Simulation summary

1. SnSiO4 (F-43m): DFT-PBE atomic volume 23.3 Å3/atom